Computed values

[RPBE ΔSCF on r2SCAN+rVV10 geometries] clean (0001) surface of titanium, Si atom (in SiH3; bonded to 3 H, and to 3 Ti of the surface) of the adsorbed product of the step SiH4 → SiH3* + H*, coverage = 0.84/nm2 (remark: its lab check passed, but had no case like this; the product may have lower forms): Si 2p3/2 core-level binding energy relative to EF (calibrated against one experimental peak) = 99.46 eV
[PBEsol] layered hexagonal phase of GaN containing beryllium at 8.33% and hafnium at 8.33% of the cation sites, constrained to stay flat, fully relaxed, single Ga₄₀Be₄Hf₄N₄₈ SQS (remark: the same calculation in HSE06 missed its lab check): calculated band gap (counting any defect levels) = 1.41 eV
[ωB97X-D3(BJ)] transition state of the gas-phase protolysis MoO2(acac)2 + HCOOH → MoO2(HCOO)(acac) + Hacac, singlet path; Hacac: acetylacetone (enol), acac: acetylacetonate: r_H–O (forming bond) = 1.19 angstrom, Mayer bond order of the incipient H···O bond = 0.53
[RPBE//r2SCAN+rVV10] hydroxylated anatase TiO₂(001) surface with a terminal OH density of 4.7 nm⁻², reaction O-Ti(NMe2)3* + O3 → O-Ti(NMe2)2(NMeCH2-OOOH)* (oxidant's insertion; following O-H* + Ti(NMe2)4 → O-Ti(NMe2)3* + HNMe2; the grafted Ti is bonded to one O of the surface), 1.28 nm² surface cell (remark: not checked against measurements; an electron probably moves on adsorption; the starting surface has a lower form; the surface has already gained unpaired spins): E_ads before reaction (negative = bound) = 0.48 eV
[PBEsol at r2SCAN's lattice] β-Si₃N₄ (No. 176), defect pair of Ti on the Si site and Si on the N site, charge +2, Cs symmetry, local vibrational mode: the highest of 2, mainly a stretch of N-Si (remark: the ground state's spin is unsure; may lie within the host's longitudinal optical band): vibrational frequency in the harmonic approximation = 1126 cm-1
[HSE06 on r2SCAN geometries] amorphous Ga-Zn oxide (Ga:Zn = 1:5), Zn atom (bonded to 4 O at 1.89 to 2.11 Å), defect-free, quenched sample 6 (remark: such values missed their lab check; a learned potential made the glass): ⁶⁷Zn quadrupolar coupling constant C_Q = 42.3 MHz
[PBE0-D3(BJ)/SMD//B3LYP-D4] the aqueous oxidation of the Si-As bond of SiH2(OH)-AsH2 (a cluster model of arsenic-doped silicon) by H2O2 with HF, 3 further explicit waters, etchant at 1 mol/L, its parts already together, a second alternative to the lowest path found, multistep oxidation (remark: this method missed its lab check): largest free energy barrier at 25 °C measured from the reactants or any preceding minimum = 92.5 kJ mol⁻¹
[r2SCAN+rVV10] SiO₂(101) (α-cristobalite, OSiMe3: 2.4 nm⁻², OH: 2.4 nm⁻²), S atom (in F3S; bonded to 3 F, and to C of the surface) of reacted SF4 (split into CH3F3S (with CH3 from the slab, with no bond to the surface) and F (on Si)), coverage = 0.61/nm2 (remark: one of several forms of this termination; other products may be lower): shortest S–F bond length = 1.59 angstrom, length of the longest sulfur–fluorine bond = 1.73 angstrom, adsorbate–substrate bond distance d(S–C) = 1.79 angstrom, height h above the top non-H atom of the adsorbate-free slab = 0.7 angstrom